| formula | system | theory | remark | O 1s chemical shift in binding energy, referenced to the average of all O sites in the defect-free film [eV] |
|---|---|---|---|---|
| amorphous InGaZnO4 of low density (5.24 g/cm³) | O atom (neighbours Ga at 1.90 Å (which has 4 O), Zn at 1.96 Å (4 O), Zn at 2.08 Å (3 O), In at 2.23 Å (5 O); 2.67 Å from the defect) at interstitial H (charge -1; as H on metal; nearest metals Zn at 1.6 Å, Zn at 1.7 Å, Ga at 3.0 Å, In at 3.1 Å and Zn at 3.1 Å) | HSE06 ΔSCF on r2SCAN geometries | not checked against measurements; a learned potential made the glass; usually not the lowest form at this charge; includes a lasting rearrangement of the glass; without the cell's charged background, about 0.2 eV higher per unit of positive charge | 0.29 |